Simulation summary

MgLaAg2 (R-3m) by TPSS => energy of formation -0.24 eV per atom
LuIn2S4 (Imma) by HSE06 => calculated band gap 0.00 eV
YRu₂Zn₂C (P4/mmm, #123) by GGA-PBEsol => volume 14.7 Å³ per atom
Rh₃Pt₃Au₂Zn₄ (I4/mmm, #139) by PET-OMAD-S (machine-learned potential) => shear modulus (Hill average) 52.80 GPa, Young's modulus (Hill average) 145.3 GPa, highest zone-centre vibration of the computed cell 241.8 cm⁻¹, energy of mixing from Pt3AuZn2 and Rh3AuZn2 in the P4/mmm structure -10.52 meV/atom, Poisson's ratio (Hill average) 0.376, longitudinal speed of sound in a polycrystal 4.195 km/s
CdSbP (C2), +1.5% uniaxial strain along [100], other dimensions held by MACE-MPA-0 (machine-learned potential) (remark: without LO-TO splitting) => top optical phonon 351 cm⁻¹
HfAuAl (F-43m, #216) by WC => volume 20.2 Å³ per atom
Sr₂Mn₃As₂O₂ (I-4m2, #119) by GGA-PBEsol => lowest optical phonon at the zone centre (negative if imaginary) 89.44 cm⁻¹
GaIn2B2As5 (Cm) by HSE06 => hole mass (harmonic mean over directions) 0.147 m_e, energy of mixing from GaB4As5 and GaIn4As5 in the Cm structure 189.3 meV/atom
Rb₂KTlCl₄ (P2/m, #10) by GGA-PBEsol (remark: without LO-TO splitting) => top optical phonon 152 cm⁻¹
YGaH₆ (R-3m, #166) by SCAN+rVV10 => density of states within about 0.2 eV of the Fermi level 0.072 states/eV per atom
ordered Sc₀.₂₅Ga₀.₂₅Al₀.₅N (P4mm, #99) by GGA-PBEsol (remark: without LO-TO splitting) => top optical phonon 742 cm⁻¹
Sr₂CdSe₃ (Immm, #71) by r²SCAN => mean electron mass 0.21 electron masses
YFI₂ (P6₃/mmc, #194), -3% biaxial strain in the (11-20) plane by HSE06+D3 (remark: without LO-TO splitting) => top optical phonon 312 cm⁻¹
Gd₂B (R-3m, #166) by r²SCAN => volume 25.4 Å³ per atom
Zr₃S₂SeTe₃ (R3, #146) by r2SCAN+rVV10 (remark: without LO-TO splitting) => top optical phonon 288 cm⁻¹
In2Al3N5 (R3m), at 20 GPa by r²SCAN => change in volume -9.045 %